First-principles data

Calculations on hole carriers in double perovskite Ca$_2$AlTaO$_6$ with r2SCAN+SOC yield a max. power factor/τ (T = 300 K) of 26 ×10¹⁰ W/(m K² s), a max. power factor/τ (T = 600 K) of 38 ×10¹⁰ W/(m K² s) and a max. power factor/τ (T = 900 K) of 41 ×10¹⁰ W/(m K² s).
With r2SCAN+SOC, we obtain for electrons as charge carriers in AgCuIn$_2$S$_4$ (space group I$\bar{4}$2m) (remark: The undoped crystal's own electrons and holes change the coefficient by 10 μV/K or more up to 10¹⁸ per cm³ at 600 K and up to 10¹⁹ at 900 K, and the second set's often at heavier doping and lower temperature too. Those values hang on the gap, and on giving electrons and holes the same relaxation time. r2SCAN usually makes a gap too narrow. HSE06 gives these bands a gap of 1.09 eV) a maximum PF/τ at 900 K with a Seebeck coefficient of at least 100 μV/K in magnitude of 6.2 ×10¹⁰ W/(m K² s).
With r2SCAN+SOC, we obtain for hole carriers in Sr$_2$CaBN$_3$ (space group P4/mmm) a max. power factor/τ (T = 300 K) of 14 ×10¹⁰ W/(m K² s), a max. power factor/τ (T = 600 K) of 27 ×10¹⁰ W/(m K² s) and a max. power factor/τ (T = 900 K) of 39 ×10¹⁰ W/(m K² s).
Calculations on electrons as charge carriers in La$_4$N$_2$Te$_2$S (space group C2/m) with HSE06+SOC yield a max. power factor/τ (T = 300 K) of 8.8 ×10¹⁰ W/(m K² s), a max. power factor/τ (T = 600 K) of 17 ×10¹⁰ W/(m K² s) and a max. power factor/τ (T = 900 K) of 24 ×10¹⁰ W/(m K² s).
With r2SCAN+SOC, we obtain for hole carriers in trirutile zinc antimonate a max. power factor/τ (T = 300 K) of 40 ×10¹⁰ W/(m K² s), a max. power factor/τ (T = 600 K) of 64 ×10¹⁰ W/(m K² s) and a max. power factor/τ (T = 900 K) of 70 ×10¹⁰ W/(m K² s).
Calculations on hole carriers in Ca$_4$MgF$_{10}$ (space group I4/m) with r2SCAN+SOC yield a max. power factor/τ (T = 300 K) of 27 ×10¹⁰ W/(m K² s), a max. power factor/τ (T = 600 K) of 44 ×10¹⁰ W/(m K² s) and a max. power factor/τ (T = 900 K) of 48 ×10¹⁰ W/(m K² s).
With HSE06+SOC, we obtain for hole carriers in CdCl2-type cadmium bromide a max. power factor/τ (T = 300 K) of 50 ×10¹⁰ W/(m K² s), a max. power factor/τ (T = 600 K) of 78 ×10¹⁰ W/(m K² s) and a max. power factor/τ (T = 900 K) of 86 ×10¹⁰ W/(m K² s).
With HSE06+SOC, we obtain for electrons as charge carriers in La$_2$YInO$_6$ (space group P2$_1$/c) a maximum PF/τ at 600 K with a Seebeck coefficient of at least 100 μV/K in magnitude of 7.8 ×10¹⁰ W/(m K² s).
Calculations on hole carriers in matlockite-type calcium hydride bromide with HSE06+SOC yield a max. power factor/τ (T = 300 K) of 9.6 ×10¹⁰ W/(m K² s), a max. power factor/τ (T = 600 K) of 33 ×10¹⁰ W/(m K² s) and a max. power factor/τ (T = 900 K) of 53 ×10¹⁰ W/(m K² s).
Calculations on holes in Ag2HgGeTe3Se (space group Cm) with r2SCAN+SOC (remark: The undoped crystal's own electrons and holes change the coefficient by 10 μV/K or more up to 10¹⁸ per cm³ at 300 K, up to 10¹⁹ at 600 K and up to 10²⁰ at 900 K, and the second set's often at heavier doping and lower temperature too. Those values, of which some even have their sign reversed, hang on the gap, and on giving electrons and holes the same relaxation time. r2SCAN usually makes a gap too narrow. HSE06 gives these bands a gap of 0.38 eV) yield a maximum PF/τ at 300 K with a Seebeck coefficient of at least 100 μV/K in magnitude of 3.1 ×10¹⁰ W/(m K² s) and a maximum PF/τ at 600 K with a Seebeck coefficient of at least 100 μV/K in magnitude of 24 ×10¹⁰ W/(m K² s).
Calculations on holes in RuSi2 (space group Cmce) with HSE06+SOC yield a max. power factor/τ (T = 300 K) of 13 ×10¹⁰ W/(m K² s), a max. power factor/τ (T = 600 K) of 28 ×10¹⁰ W/(m K² s) and a max. power factor/τ (T = 900 K) of 40 ×10¹⁰ W/(m K² s).
Calculations on holes in sulvanite Cu3NbTe4 (space group P-43m) with r2SCAN+SOC (remark: The undoped crystal's own electrons and holes change the coefficient by 10 μV/K or more up to 10¹⁸ per cm³ at 900 K, and the second set's often at heavier doping and lower temperature too. Those values hang on the gap, and on giving electrons and holes the same relaxation time. r2SCAN usually makes a gap too narrow. HSE06 gives these bands a gap of 1.41 eV) yield a max. power factor/τ (T = 300 K) of 6.1 ×10¹⁰ W/(m K² s), a max. power factor/τ (T = 600 K) of 20 ×10¹⁰ W/(m K² s) and a max. power factor/τ (T = 900 K) of 35 ×10¹⁰ W/(m K² s).